Simulation summary

HSE06-D3(BJ)//r2SCAN+rVV10 predicts that the reaction Ru(dmbd)(CO)3 → C9H9O3Ru* + H* (by C-H scission; Ru(dmbd)(CO)3 = tricarbonyl(2,3-dimethylbutadiene)ruthenium) on amorphous MoO3 with 4.1 OH/nm² (model of the native oxide on Mo) (1.46 nm² cell) (remark: r2SCAN+rVV10 missed its lab check on barriers; from a constrained structure, not a true saddle; one patch of a glass that a learned potential made) has a transition-state energy (relative to the separated reactants) of 0.45 eV.
DFT-r2SCAN gives a Ga atom (bonded to 4 O; 3.57 Å from the defect) at interstitial H (charge -1; as H on metal; nearest metals Zn at 1.6 Å, Zn at 1.7 Å, Zn at 2.9 Å, Ga at 3.0 Å and Zn at 3.2 Å) in amorphous Ga-Zn mixed oxide with a molar Ga-to-Zn ratio of 1:2 (remark: such values missed their lab check; a learned potential made the glass; usually not the lowest form at this charge; the sign means little, as η is near 1) a quadrupole coupling C_Q of ⁷¹Ga of 20.7 MHz and a field-gradient asymmetry η of 0.96.
HSE06 on r2SCAN+rVV10 geometries gives yttrium-doped ZrO2, antipolar orthorhombic phase (Pbca), 6.25% of cation sites doped, 1.56% of oxygen sites vacant as compensation (clamped to the polar phase's (001) plane at +3% biaxial strain, in its own lowest orientation, one quasi-random Zr30Y2O63 cell) (remark: not checked against measurements) a highest filled level relative to the polar Pca21 film's (aligned at the anions) of -0.02 eV and a lowest empty level relative to the polar Pca21 film's (aligned at the anions) of 0.09 eV.
DFT-HSE06 predicts that interstitial Mo in monoclinic hafnium(IV) oxide (P21/c, monoclinic) (charge +2, spin 1, about Ci symmetry) (remark: the ground state is unsure) has a net spin on all the Hf atoms of 0.03 electrons, a net spin on all the Mo atoms of 1.56 electrons and a net spin on all the O atoms of 0.41 electrons.